DFT results

At the r²SCAN level, NaFeAlH$_6$ (space group #149) shows a calculated VBM–CBM gap of 1.67 eV.
At the evGW0@r2SCAN level, GeBi$_2$Sb$_2$S$_7$ (space group #164) shows a calculated VBM–CBM gap of 0.69 eV.
According to HSE03, Sr$_7$Bi$_3$O$_2$ (space group #139) has a calculated VBM–CBM gap of 0.00 eV.
According to r2SCAN+D3(BJ), Zr$_2$TiSn$_2$Se$_{10}$ (space group #156) (-2.4% strain along [1-100], no Poisson relaxation) has a calculated VBM–CBM gap of 0.23 eV.
At the B1WC level, CaSi4O4 (space group I41/amd) shows a calculated VBM–CBM gap of 1.77 eV.
According to HSE, Pb$_2$ZrTiN$_4$ (space group #99) has a calculated VBM–CBM gap of 1.12 eV.
At the r2SCAN+D3(BJ) level, Al$_6$PAs$_5$ (space group #146) shows a calculated VBM–CBM gap of 2.13 eV.
At the mBEEF level, UPdCu$_4$ (space group #216) shows a calculated VBM–CBM gap of 0.16 eV.
According to r²SCAN, NaAl$_2$S$_3$I (space group #8) (in the unit cell of AgAl$_2$S$_3$I) has a calculated VBM–CBM gap of 2.75 eV.
At the SCAN level, NiCu6Ge (space group P-6m2) shows a calculated VBM–CBM gap of 0.00 eV.
At the MS-B86bl level, LaRhSi2 (space group Cmcm) (-1% uniaxial strain along [010]) shows a calculated VBM–CBM gap of 0.00 eV. Measurements on unstrained LaRhSi2 (oC16 (CeNiSi2 type), Cmcm) find a band gap of 0 eV (a metal, no gap).
At the r²SCAN level, AlInBi$_4$Se$_8$ (space group #10) (+2% strain along [100], no Poisson relaxation) shows a calculated VBM–CBM gap of 0.00 eV.